Computed values

hydroxylated (101) face of α-cristobalite (SiO₂) bearing 4.9 Q³ silanols per nm², etch step (*O)3Si(SH) + HCl(g) → (*O)3SiCl + H2S(g) (HCl replacing SH), computational cell spanning 1.63 nm² in the surface plane | r2SCAN+rVV10 | ΔE_ZPE of adsorption into the pre-reaction state 0.06 eV